DFT results

r2SCAN predicts that a Si dangling bond (backed by three O) with added O near the interface of SiO2 on the polar faces of 4H-SiC (4.6 Å into the amorphous SiO2 from interface 1, the Si face, (0001), of 4H-SiC against SiO2) (remark: one site in one model; a lower structure may be missing; the passivant also bonds to other atoms; the same calculation in HSE06 missed its lab check) has a defect level (0/-1) above E_V of 4H-SiC of 0.10 eV.